Computed values

When Zr2TeSe3 (C2/m) is calculated with r2SCAN+rVV10, the first-neighbor distance r(Zr–Se) is 2.67 Å and the first-neighbor distance r(Zr–Te) is 2.90 Å.

When Ti5Ta2Co2Zn (P4/mbm, No. 127) is calculated with r²SCAN, the avg. Bader charge (Ti) is 1.16 e, the avg. Bader charge (Ta) is -0.28 e, the avg. Bader charge (Co) is -1.94 e and the avg. Bader charge (Zn) is -1.35 e.